Calculated properties

| formula | symmetry | case | method | remark | result |
|---|---|---|---|---|---|
| tetragonal TaVSi2As2 | P4mm | - | PET-OMAD-S (machine-learned potential) | - | lowest zone-center optical phonon frequency (negative if imaginary) 125.6 cm⁻¹ |
| trigonal InGaNBi | P3m1 | - | AM05 | - | lowest zone-center optical phonon frequency (negative if imaginary) 29.00 cm⁻¹ |
| zincblende Si0.5Ge0.5 | - | uniaxial strain ε = +3.6% along [001] | Tersoff (force field) | - | lowest zone-center optical phonon frequency (negative if imaginary) 421.2 cm⁻¹ |
| orthorhombic ordered Mg0.5Zn0.5O | C222 | - | GGA-PBEsol | - | lowest zone-center optical phonon frequency (negative if imaginary) 127.4 cm⁻¹; lattice thermal conductivity (κ_xx + κ_yy + κ_zz)/3 at 300 K 25.12 W/mK; isotropic average of the lattice thermal conductivity tensor at 300 K in the absence of isotopic disorder 26.60 W/mK |
| AlB2N3 | I-4m2 | at 12 GPa | GGA-PBEsol | - | lowest zone-center optical phonon frequency (negative if imaginary) 329.5 cm⁻¹; lattice thermal conductivity (κ_xx + κ_yy + κ_zz)/3 at 300 K 243.5 W/mK; basal-plane (⊥ c) lattice thermal conductivity at T = 300 K 282.3 W/mK; isotropic average of the lattice thermal conductivity tensor at 300 K in the absence of isotopic disorder 261.1 W/mK |
| monoclinic Co5Ir | C2/m | - | r²SCAN | doubtful | lowest zone-center optical phonon frequency (negative if imaginary) 106.8 cm⁻¹ |
| TiGe2C3 | P63mc | - | GGA-PBEsol | - | lowest zone-center optical phonon frequency (negative if imaginary) 44.13 cm⁻¹; relative permittivity ε_r (electronic contribution, averaged over directions) 11.64; lattice thermal conductivity (κ_xx + κ_yy + κ_zz)/3 at 300 K 94.92 W/mK; basal-plane (⊥ c) lattice thermal conductivity at T = 300 K 118.3 W/mK; isotropic average of the lattice thermal conductivity tensor at 300 K in the absence of isotopic disorder 169.9 W/mK; static refractive index n(0) averaged over directions 3.411 |
| triclinic KYIn2I5Cl | P1 | - | PET-MAD-S 1.6 (machine-learned potential) | - | lowest zone-center optical phonon frequency (negative if imaginary) 22.11 cm⁻¹ |
| orthorhombic Li2CdCl2Br2 | Cmmm | - | GGA-PBEsol | - | lowest zone-center optical phonon frequency (negative if imaginary) 60.12 cm⁻¹; relative permittivity ε_r (electronic contribution, averaged over directions) 3.615; static refractive index n(0) averaged over directions 1.901 |
| trigonal SiC | P3m1 | uniaxial strain ε = -3% along [11-20] | r²SCAN | - | lowest zone-center optical phonon frequency (negative if imaginary) 169.0 cm⁻¹ |
| NaNO2 | Imm2 | at 10 GPa | PET-OMat-S (machine-learned potential) | - | lowest zone-center optical phonon frequency (negative if imaginary) 179.7 cm⁻¹ |
| orthorhombic CoGe | Pnma | biaxial ε_∥ = -3%, (010) plane | PET-OMAD-S (machine-learned potential) | - | lowest zone-center optical phonon frequency (negative if imaginary) 101.7 cm⁻¹ |